First-principles data

## tetragonal ScTiCu4Al2(110) surface (I41/amd), 4.3 Å slab
DFT (PBEsol) results
density of states within about 0.2 eV of the Fermi level: 0.832 states/eV per atom

## In6As5Sb (P-1), neutral Li interstitial, 24-atom cell
rMS-RPBEl results
density of states within about 0.4 eV of the Fermi level: 0.417 states/eV per atom